Compound  System  Theory  Remark  Result
clean (110) surface of molybdenum  band of the antisymmetric Mo-O stretch of O bonded to three Mo (the lower in wavenumber of 2 such; one mode per cell) at the reacting site after the step OH* → O* + H* (earlier: OH is adsorbed alone), cell area 1.1 nm²  GGA-PBEsol  the product may have lower forms  ⟨d⟩ of the stretching bonds 2.045 Å
alpha-cristobalite SiO2 (101) surface carrying 4.9 × 10¹⁴ single silanols/cm²  band of the Si-O stretch of OH bonded to Hf and Si (one mode per cell) at the reacting site after the step O-HfCl3* + NH3 → O-HfCl2(NH2)* + HCl (earlier: HfCl4 binds at O-H and loses Cl as HCl), cell area 1.6 nm²  r2SCAN+rVV10  the product may have lower forms  ⟨d⟩ of the stretching bonds 1.672 Å; bond-parallel Cartesian force constant k_∥ between the two bonded atoms 19.2 eV/Å²